Calculated properties

Within HSE06 with r2SCAN's spin-orbit shift, WSi2N4 on WTe2 is found to have a computed lower sheet's gap of 1.14 eV and a computed upper sheet's gap of 2.73 eV. a bilayer with BN on top of PtTeS was studied in HSE06 with r2SCAN's spin-orbit shift, where its computed lower sheet's gap equals 1.23 eV and its computed upper sheet's gap equals 5.65 eV. Within HSE06 with r2SCAN's spin-orbit shift, a bilayer with BiITe on top of Cu2WS4 is found to have a computed lower sheet's gap of 2.48 eV and a computed upper sheet's gap of 1.17 eV. a bilayer with PtSTe on top of HfNCl was studied in HSE06 with r2SCAN's spin-orbit shift, where its computed lower sheet's gap equals 3.37 eV and its computed upper sheet's gap equals 1.23 eV.